monoclinic HfO<sub>2</sub> (P2<sub>1</sub>/c, monoclinic), complex of a niobium-for-hafnium substitution and an indium-for-hafnium substitution, charge +1, spin 1/2, about C1 symmetry, nucleus: O with 2 Hf at 2.14 to 2.23 Å and 1 In at 2.21 Å, with the most spin
functional: HSE
¹⁷O principal hyperfine coupling constant (smallest in magnitude): 77.0 MHz
principal component of A(¹⁷O) with the second-largest magnitude: 78.2 MHz
¹⁷O HFC principal value A<sub>ii</sub> (greatest in magnitude): -296 MHz
A<sub>iso</sub>^core(¹⁷O): 106 MHz

baddeleyite (ZrO<sub>2</sub>), complex of a scandium-for-zirconium substitution and a chlorine-for-oxygen substitution, charge +1, spin 1/2, on the O site with 3 Zr at a mean 2.09 Å, about C1 symmetry, nucleus: O with 2 Zr at 2.18 to 2.26 Å, 1 Sc at 2.30 Å and 1 Cl at 2.40 Å, with the most spin
functional: HSE
remark: this charge is never the stable one
¹⁷O principal hyperfine coupling constant (smallest in magnitude): 71.5 MHz
principal component of A(¹⁷O) with the second-largest magnitude: 72.1 MHz
¹⁷O HFC principal value A<sub>ii</sub> (greatest in magnitude): -291 MHz
A<sub>iso</sub>^core(¹⁷O): 104 MHz